Simulation summary

Ag₂FeSnS₄ (Fmm2) by HSE06 -> magnetization M 0.00 μB per atom
Li₂Nb₂Se₃S (P3m1) by MACE-MPA-0 (machine-learned potential) -> cell volume per atom 17.8 Å³/atom
YFeAl₂ (Cmcm) by HSE06 -> calculated band-gap energy 0.00 eV
Zr₂Pt₂GaSb (I4̄2d) by LDA -> hole effective mass (harmonic mean over directions) 0.608 m_0
YRhTe (F4̄3m), biaxial ε∥ = -0.8%, (111) plane by PBEsol -> strain energy 1.715 meV per atom, direction-averaged in-plane stress σip (positive for tension) -1.508 GPa
SrMg₂SbBi (P3m1) by LDA -> me* 0.29 m_0
K₂Ba₂BiSb (P4̄m2) by PBE0 (remark: without LO-TO splitting) -> highest-frequency Γ mode without LO–TO splitting 128 cm-1
NiRu (P4/mmm), on the lattice of NiPt by PBEsol (remark: without LO-TO splitting) -> highest-frequency Γ mode without LO–TO splitting 199 cm-1
Mg₃BeSeTe₃ (Pmm2) by PBEsol -> formation energy from the elements -0.77 eV/atom
CdSnCl₆ (R3̄) by r²SCAN -> calculated band-gap energy 2.47 eV
SrRhP (P-6m2) by HISS (remark: doubtful) -> average Fermi velocity 4.560 10⁵ m/s
ZnAlAsS (R3m) by PET-OMAD-S (machine-learned potential) -> cell volume per atom 21.1 Å³/atom
ScTi₃ (Cmcm) by PBEsol (remark: without LO-TO splitting) -> highest-frequency Γ mode without LO–TO splitting 257 cm-1
Ti₅VNiPd (Pmm2), biaxial ε∥ = +1.5%, (100) plane by r2SCAN+SOC -> calculated band-gap energy 0.00 eV
MgZr₃Pt₂AuAl₂ (Amm2) by PET-OMat-S (machine-learned potential) -> bulk modulus 130 GPa
Rb2In2PbSn (P4mm), +5.4% shear strain between [001] and [110] by HSE06 (remark: doubtful) -> density of electronic states g(E) within roughly 0.2 eV on either side of the Fermi level 0.162 states/eV per atom
RbNaS (F4̄3m) by r²SCAN -> formation energy from the elements -1.13 eV/atom
CaSF₆ (C2) by PBEsol -> density ρ 2.719 g/cm3, mean distance to the closest neighbouring atom 1.855 Å, unit cell dimension a 5.902 Å
MgNbCuNi (F4̄3m) by PBEsol -> bulk resistivity at room temperature 49.8 uOhm cm
RbLiPdF6 (P312) by r2SCAN+D3(BJ)-ATM -> lowest optical-branch frequency at the BZ center (negative for an imaginary mode) 64.86 cm-1, orientationally averaged electronic relative permittivity εr,∞ 2.253, orientationally averaged refractive index in the long-wavelength limit 1.501, extraordinary minus ordinary refractive index -0.054
InGa₃As₂Sb₂ (Amm2), at p = 8 GPa by optB88-vdW -> cell volume per atom 25.0 Å³/atom
Ti₂Mo₂S₅Te₃ (P3m1), +1.5% axial strain in the [11̄00] direction by HSE12s -> calculated band-gap energy 0.00 eV
ZrPtNiZn (I4̄m2) by PBEsol -> cell volume per atom 15.1 Å³/atom
Cu₂SiS₃ (Cmc2₁), biaxial ε∥ = -2%, (001) plane by HSE06 -> cell volume per atom 17.4 Å³/atom